Simulation summary

When Gd<sub>2</sub>SCl<sub>4</sub> in C2/c, #15 is calculated with r2SCAN and HSE06, the static ε<sub>r</sub> is 12.8.

We ran r2SCAN+U on ZnCoGeO4 in P4122 and found that its phonon cutoff frequency is 717 cm⁻¹, its average phonon frequency is 374 cm⁻¹, its Debye temperature from the mean phonon frequency is 718 K, its largest phonon DOS gap is 13 cm⁻¹, its zero-point energy correction is 69.6 meV atom⁻¹ and its heat capacity per unit mass at constant volume and 298 K is 0.502 J/(g K).

We ran r2SCAN and HSE06 on the rubidium rhodium fluoride Rb<sub>2</sub>RhF<sub>6</sub> in P-3m1, #164 and found that its static ε<sub>r</sub> is 5.8.

We ran r2SCAN+rVV10 on CsTbSiS<sub>4</sub> in P2<sub>1</sub>2<sub>1</sub>2<sub>1</sub>, #19 (calculated at 600 K) and found that its 50% quantile of the κ<sub>L</sub>-weighted phonon frequency distribution is 36 cm⁻¹ and its 90% quantile of the κ<sub>L</sub>-weighted phonon frequency distribution is 142 cm⁻¹.

When ordered In<sub>0.75</sub>Ga<sub>0.25</sub>Sb in P-43m, #215 (calculated at 300 K) is calculated with r2SCAN+rVV10, the 50% quantile of the κ<sub>L</sub>-weighted phonon frequency distribution is 32 cm⁻¹ and the 90% quantile of the κ<sub>L</sub>-weighted phonon frequency distribution is 70 cm⁻¹.

We ran r²SCAN on MnHC2O3 in P21/c (remark: without LO-TO splitting) and found that its highest Γ-point phonon frequency is 3623 cm⁻¹.

When IrGeP in Pmn2<sub>1</sub>, #31 (calculated at 600 K) is calculated with r²SCAN, the upper cut-off frequency enclosing 50% of the integrated spectral thermal conductivity κ(ω) for 100 nm grains is 100 cm⁻¹ and the upper cut-off frequency enclosing 90% of the integrated spectral thermal conductivity κ(ω) for 100 nm grains is 174 cm⁻¹.

We ran r²SCAN on CdSb<sub>2</sub>O<sub>6</sub> in P-31m, #162 and found that its energy above the ground-state hull is 0.0 meV atom⁻¹, its cohesive energy is 4.12 eV per atom, its calculated density is 6.49 g/cm3 and its formation energy E<sub>f</sub> calculated with spin–orbit coupling (SOC) is -1.533 eV per atom.

We ran HSE06 + spin-orbit coupling on the barium calcium magnesium telluride BaCaMgTe<sub>3</sub> in Cmcm, #63 and found that its a-axis electrical conductivity per relaxation time σ/τ of the undoped material at 900 K is 3.4e-05 ×10¹⁸ per Ω m s, its σ<sub>b</sub>/τ (undoped, 900 K) is 1.9e-05 ×10¹⁸ per Ω m s and its undoped conductivity σ along lattice vector c divided by scattering time τ at 900 K is 2.1e-05 ×10¹⁸ per Ω m s.

We ran r²SCAN on Nd<sub>2</sub>As<sub>4</sub>O<sub>9</sub> in P-1, #2 and found that its vibrational frequency with the highest IR intensity is 615 cm⁻¹, its band strength A of the most intense IR absorption is 1420 km/mol, its ΣI_IR is 10545 km/mol and its maximum polar-mode LO frequency ω<sub>LO</sub> is 846 cm⁻¹.

We ran r2SCAN+U on the magnesium iron ruthenium oxide Mg<sub>2</sub>FeRuO<sub>6</sub> in R3, #146 and found that its vibrational free energy at 50 K is 72 meV atom⁻¹, its vibrational free energy at 100 K is 71 meV atom⁻¹, its vibrational free energy at 200 K is 66 meV atom⁻¹, its vibrational free energy at 298 K is 53 meV atom⁻¹, its vibrational free energy at 600 K is -21 meV atom⁻¹ and its vibrational free energy at 1000 K is -173 meV atom⁻¹.

We ran r2SCAN + spin-orbit coupling on n-type carriers in magnesium indium sulfide Mg<sub>3</sub>In<sub>2</sub>S<sub>6</sub> in R3, #146 and found that its S (900 K, doping 1e+18 cm⁻³) is -483 μV K⁻¹, its S (900 K, doping 1e+19 cm⁻³) is -288 μV K⁻¹ and its S (900 K, doping 1e+20 cm⁻³) is -120 μV K⁻¹.

When the aluminum vanadium oxide Al<sub>4</sub>V<sub>2</sub>O<sub>9</sub> in P-3c1, #165 is calculated with r2SCAN+U (remark: without LO-TO splitting), the highest Γ-point phonon frequency is 813 cm⁻¹.

We ran r²SCAN on NdAuGe in P63mc and found that its wavenumber shift per unit pressure of the highest-lying mode is 3.2 cm-1/GPa, its Grueneisen coefficient of the highest-lying vibrational mode is 1.46, its minimum mode Grüneisen parameter γ<sub>min</sub> (ω ≥ 50 cm-1) is 1.12 and its bulk modulus of elasticity is 86 GPa.

When monoclinic BeHgTe₂ in #8 is calculated with r2SCAN+rVV10 and r2SCAN (remark: signs depend on the cell's orientation), the d11 coefficient is 1.4 pC/N, the d12 coefficient is -1.0 pC/N, the d13 coefficient is -0.1 pC/N, the d15 coefficient is 2.7 pC/N, the d24 coefficient is 2.8 pC/N and the d26 coefficient is -0.7 pC/N.

We ran r²SCAN on InTaS2 in P-6m2 and found that its In root mean square displacement (1D RMSD) at 0 K is 0.053 Å, its Ta root mean square displacement (1D RMSD) at 0 K is 0.029 Å and its S root mean square displacement (1D RMSD) at 0 K is 0.045 Å.